First-principles data

r²SCAN gives SnGeSb4Se8 (P2/m, No. 10) a ⟨dNN⟩ (Se site, 6-fold coordination) of 3.106 Å.

GGA-PBE predicts that Sn2Ge3Se5 (C2/m, No. 12) has a ⟨dNN⟩ (Se site, 6-fold coordination) of 2.912 Å.

GGA-PBEsol predicts that Li2FeSe3 (C2/m) has a ⟨dNN⟩ (Se site, 6-fold coordination) of 2.601 Å.

GGA-PBE predicts that Ca4CSeI2 (C2/m, No. 12) has a ⟨dNN⟩ (Se site, 6-fold coordination) of 2.963 Å.